DFT results

Task: estimate the HISS result for an O vacancy decorated with H and F near the interface of amorphous HfO2 on amorphous In3GaZn2O8 (depth in a-In3GaZn2O8 = 0.5 Å, relative to interface 1) (remark: one site in one model; not checked against measurements).
Answer: binding energy (positive if bound) relative to a free H atom and a free F atom (charge 0 before and after) 7.27 eV and binding energy (positive if bound) relative to a free H atom and a free F atom (Fermi level at the CBM of amorphous In3GaZn2O8) 7.27 eV

Q: What does HISS give for an O vacancy with added H and F near the interface of amorphous SiO2 on amorphous InGaZnO4 (model 2) (0.5 Å into the amorphous InGaZnO4 from interface 1) (remark: one site in one model; includes a wider rearrangement of the stack; a lower structure may be missing; not checked against measurements)?
A: The binding energy (positive if bound) relative to a free H atom and a free F atom (charge +2 before and after) is 8.37 eV, the binding energy (positive if bound) relative to a free H atom and a free F atom (Fermi level at the VBM of amorphous InGaZnO4) is 8.37 eV and the binding energy (positive if bound) relative to a free H atom and a free F atom (Fermi level at mid-gap of amorphous InGaZnO4) is 8.37 eV.